near-interfacial C_i defect in the SiO₂-on-4H-SiC(11̄00) structure, located 1.2 Å inside the amorphous SiO₂ layer from interface 2, coordinated by 1 C + 3 Si at charge +2 and by 4 Si at charge -2 by HSE06 (remark: one site in one model; includes a wider rearrangement of the stack; the defect moves or rebonds away from this site; not converged with the cell's size; this method missed its lab check) -> 0/-1 trap level above the valence band edge of amorphous SiO₂ 4.26 eV, (0/-1) charge transition level below the CBM of amorphous SiO₂ 3.22 eV
threefold-coordinated Si with two O and one Ge neighbours near the SiO₂/Ge(001) interface, 1.1 Å deep in a-SiO₂, measured from interface 2 by HSE06 (remark: one site in one model; one charge is only metastable; a nearby site is lower; a lower state of another sort isn't counted; this method missed its lab check) -> 0/-1 trap level above the valence band edge of amorphous SiO₂ 4.66 eV, (0/-1) charge transition level below the CBM of amorphous SiO₂ 2.81 eV
O vacancy near the interface of SiO₂ on Si₀.₂₅Ge₀.₇₅(001) at its own lattice constant, 3.1 Å from interface 1 in a-SiO₂, coordinated by 2 Si by HSE06 (remark: one site in one model; one charge is only metastable; not converged with the cell's size; this method missed its lab check) -> +2/0 trap level above the valence band edge of amorphous SiO₂ 2.68 eV, (+2/0) charge transition level below the CBM of amorphous SiO₂ 4.79 eV, trap energy E_T − E_V for the +1/0 transition, with respect to the Si₀.₂₅Ge₀.₇₅ valence band -2.65 eV, trap level (+1/0) below E_C of Si₀.₂₅Ge₀.₇₅ 3.48 eV, +1/0 trap level above the valence band edge of amorphous SiO₂ 1.71 eV, (+1/0) charge transition level below the CBM of amorphous SiO₂ 5.77 eV
near-interface V_O in the nitrided-SiO₂-on-Si(110) system, 3.4 Å from interface 1 in a-SiO₂, coordinated by 2 Si by HSE06 (remark: one site in one model; one charge is only metastable; this method missed its lab check) -> +1/0 trap level above the valence band edge of amorphous SiO₂ 2.08 eV, (+1/0) charge transition level below the CBM of amorphous SiO₂ 5.39 eV
O vacancy near the interface of SiO2 on Si3N4 (model 2), 3.2 Å from interface 1 in a-SiO₂, coordinated by 2 Si by HSE06 (remark: one site in one model; this method missed its lab check) -> 0/-1 trap level above the valence band edge of amorphous SiO₂ 6.73 eV, (0/-1) charge transition level below the CBM of amorphous SiO₂ 0.74 eV
O_i near the SiO₂/GaN interfaces (polar faces of GaN), 6.2 Å into the amorphous SiO2 from interface 1, the Ga face, (0001), of GaN against SiO2, bonded to 1 O + 1 Si at charge +1, bonded to 1 Ga + 1 Si at charge -2 by HSE06 (remark: one site in one model; its depth differs with its charge; this method missed its lab check) -> 0/-1 trap level above the valence band edge of amorphous SiO₂ 2.35 eV, (0/-1) charge transition level below the CBM of amorphous SiO₂ 5.13 eV, trap energy E_T − E_V for the -1/-2 transition, with respect to the GaN valence band 2.63 eV, trap level (-1/-2) below E_C of GaN 0.58 eV, -1/-2 trap level above the valence band edge of amorphous SiO₂ 3.70 eV, (-1/-2) charge transition level below the CBM of amorphous SiO₂ 3.77 eV